Simulation summary

AgCl4Ru (space group P-1, triclinic) / HSE06 / maximum absolute site-projected moment within Ru spheres: 0.73 μB
Ni6S2Si (space group I4mm, tetragonal) / HSE06 / maximum absolute site-projected moment within Ni spheres: 0.92 μB
F19O5V6 (space group P1, triclinic) / HSE06 / maximum absolute site-projected moment within V spheres: 0.74 μB
CaMn3O(PO4)3 (space group P21/m) / HSE06 / maximum absolute site-projected moment within Mn spheres: 3.39 μB